Calculated properties

1. tetragonal MgZnInAl2 in I4mm, tetragonal: rMS-RPBEl density of states N(E) averaged over approximately EF ± 0.2 eV 0.251 states/eV per atom
2. infinite-layer SrCuO2 in P4/mmm, tetragonal: vdW-DF density of states N(E) averaged over approximately EF ± 0.2 eV 0.206 states/eV per atom, average Fermi velocity 6.105 10⁵ m/s
3. Co6Al in R-3, at 1.5 GPa: GGA-PBEsol density of states N(E) averaged over approximately EF ± 0.2 eV 1.399 states/eV per atom, near-EF spin polarization -70.50 %, largest local spin magnetic moment μ_spin 1.533 μB
4. tetragonal BaNi3Si in P4/nmm, tetragonal, on the lattice of BaAu3Si: DFT-LDA density of states N(E) averaged over approximately EF ± 0.2 eV 1.439 states/eV per atom, largest local spin magnetic moment μ_spin 0.000 μB
5. monoclinic AuSbSe in C2/m, monoclinic: BEEF-vdW density of states N(E) averaged over approximately EF ± 0.2 eV 0.206 states/eV per atom
6. tetragonal InSnP in I4mm, tetragonal: GGA-PBEsol density of states N(E) averaged over approximately EF ± 0.2 eV 0.456 states/eV per atom, average Fermi velocity 9.631 10⁵ m/s
7. tetragonal Pt4CoAl5 in P4/mmm, tetragonal: DFT-LDA density of states N(E) averaged over approximately EF ± 0.2 eV 0.430 states/eV per atom
8. monoclinic SnZrSe2Te2 in Cm, monoclinic: vdW-DF-cx density of states N(E) averaged over approximately EF ± 0.2 eV 0.275 states/eV per atom